Computed values

Crystal & Space group & lab value & Functional & Result \\
\hline
rhombohedral CaZnP2 & R-3m & - & r2SCAN meta-GGA & density 3.50 g/cm³; cohesive energy 2.91 eV/atom; states at Fermi level 0.307 per eV per atom \\
tetragonal ordered Hf0.5Ti0.5Ru & P4/mmm & - & r2SCAN meta-GGA & density 11.37 g/cm³; energy above competing phases 30 meV/atom; cohesive energy 6.73 eV/atom; states at Fermi level 0.20 per eV per atom \\
rhombohedral Li3P2 & R-3m & - & DFT (PBEsol) & density 1.87 g/cm³; states at Fermi level 0.27 per eV per atom \\
orthorhombic Ca3GeBr2 & Immm & - & r2SCAN+rVV10 & density 3.43 g/cm³; energy above competing phases 18 meV/atom; cohesive energy 3.78 eV/atom \\
orthorhombic SrCoO2 & Cmmm & - & r2SCAN meta-GGA & density 5.63 g/cm³; cohesive energy 5.11 eV/atom \\
tetragonal CaPbPoTe & P4/mmm & - & r2SCAN+rVV10 & density 7.05 g/cm³; energy above competing phases 40 meV/atom; cohesive energy 3.66 eV/atom \\
3R beta-CuSCN & R3m & CuSCN (phase not stated): density = 2.85 g/cm³ (288 to 298 K) & r2SCAN meta-GGA & density 2.98 g/cm³; energy above competing phases 286 meV/atom; cohesive energy 4.68 eV/atom \\
tetragonal TiMoGe & P4/nmm & - & r2SCAN meta-GGA & density 7.50 g/cm³; energy above competing phases 81 meV/atom; cohesive energy 5.16 eV/atom; states at Fermi level 0.69 per eV per atom \\
tetragonal Pd5HgSe & P4/mmm & - & DFT (PBEsol) & density 11.96 g/cm³; states at Fermi level 0.29 per eV per atom \\
inverse perovskite LiSrH3 & Pm-3m & density = 2.877 g/cm³ (perovskite, X-ray powder diffraction) & r2SCAN+rVV10 & density 3.00 g/cm³; energy above competing phases -27 meV/atom; cohesive energy 2.75 eV/atom \\
tetragonal LiSc2Ir & P4/mmm & - & r2SCAN meta-GGA & density 6.90 g/cm³; cohesive energy 4.75 eV/atom; states at Fermi level 0.636 per eV per atom \\
FeCoAlSi & F-43m & - & r2SCAN meta-GGA & density 6.60 g/cm³; energy above competing phases 20 meV/atom; cohesive energy 4.81 eV/atom; states at Fermi level 0.21 per eV per atom \\